HfZrC2 (R-3m), (10-10) face, 4.8 Å thick layer / GGA-PBE / mean nearest-neighbour distance 2.159 Å / film thickness t from the outermost nuclear positions 3.483 Å / separation of the closest pair of atoms 2.139 Å
CrPSe4 (C2/m), sheet, 1 layer / rev-vdW-DF2 / mean nearest-neighbour distance 2.286 Å / thickness excluding van der Waals radii 3.860 Å / lattice constant a 7.538 Å / b 11.60 Å
Co, slab cut parallel to the (0001) plane, t ≈ 10 Å, outermost Co atoms replaced with Ni / GGA-PBEsol / mean nearest-neighbour distance 2.428 Å / thickness excluding van der Waals radii 7.930 Å / substituent–host NN distance in the slab 2.423 Å
In2AlSb2As (P3m1), (11-20) face, 11.1 Å thick layer / GGA-PBEsol / mean nearest-neighbour distance 2.631 Å / film thickness t from the outermost nuclear positions 9.820 Å / separation of the closest pair of atoms 2.418 Å
Sc2O3 (R-3), (11-20) face, 10.7 Å thick layer / GGA-PBEsol / mean nearest-neighbour distance 2.024 Å / film thickness t from the outermost nuclear positions 9.646 Å / separation of the closest pair of atoms 1.922 Å
SnSTe (F-43m), (001) face, 11.3 Å thick layer / GGA-PBE / mean nearest-neighbour distance 2.695 Å / film thickness t from the outermost nuclear positions 8.777 Å / separation of the closest pair of atoms 2.502 Å
Cd2AsCl (P3m1), (11-20) face, 4.4 Å thick layer / GGA-PBEsol / mean nearest-neighbour distance 2.526 Å / film thickness t from the outermost nuclear positions 3.338 Å / separation of the closest pair of atoms 2.500 Å
YTiGe (P4/nmm), (100) face, 6.0 Å thick layer / GGA-PBEsol / mean nearest-neighbour distance 2.732 Å / film thickness t from the outermost nuclear positions 4.014 Å / separation of the closest pair of atoms 2.605 Å